Calculated properties

DFT (r2SCAN) gives AsRhSn in P2₁/c, no. 14 a reflectance trough wavelength of 660 nm and a reflectance at the dip of 44 %.
DFT (r2SCAN) predicts that C₂Dy₂Re in Pnma, no. 62 has a reflectance trough wavelength of 490 nm and a reflectance at the dip of 40 %.
DFT (r2SCAN) gives Cu₅IrSc₆ in Cmmm, no. 65 a reflectance trough wavelength of 470 nm and a reflectance at the dip of 30 %.
DFT (r2SCAN) gives Fe₅Ir₂Rh in I4/mmm, no. 139 a reflectance trough wavelength of 660 nm and a reflectance at the dip of 52 %.
DFT (r2SCAN) gives AuMgPdTi in F4̄3m, no. 216 a reflectance trough wavelength of 530 nm and a reflectance at the dip of 39 %.
DFT (r2SCAN) predicts that Al₂Co₂Mn₂NiRh in P4̄m2, no. 115 has a reflectance trough wavelength of 440 nm and a reflectance at the dip of 45 %.
DFT (r2SCAN) predicts that AgLaSi₃Sr in Fmmm, no. 69 has a reflectance trough wavelength of 660 nm and a reflectance at the dip of 37 %.
DFT (r2SCAN) predicts that IrLa₃Pd in C2/m, no. 12 has a reflectance trough wavelength of 460 nm and a reflectance at the dip of 39 %.
DFT (r2SCAN) predicts that Al₁₂PdZn₃ in P4/mmm, no. 123 has a reflectance trough wavelength of 650 nm and a reflectance at the dip of 79 %.
DFT (r2SCAN) gives Mn₂Se₂Te in Immm, no. 71 a reflectance trough wavelength of 670 nm and a reflectance at the dip of 38 %.
DFT (r2SCAN) gives Pd₂SbZr in P6₃/mmc, no. 194 a reflectance trough wavelength of 510 nm and a reflectance at the dip of 43 %.
DFT (r2SCAN) gives RhSe₃Y₄ in Cmmm, no. 65 a reflectance trough wavelength of 700 nm and a reflectance at the dip of 18 %.